Simulation summary

1. Fe2Ga [Cmmm], at 12 GPa: WC density of states within about 0.4 eV of the Fermi level 0.921 states/eV per atom, largest spin moment on one atom 1.659 μB
2. cubic K3MoI6 [Fm-3m]: DFT (r2SCAN) hole mass (harmonic mean over directions) 2.209 m_e, largest spin moment on one atom 2.341 μB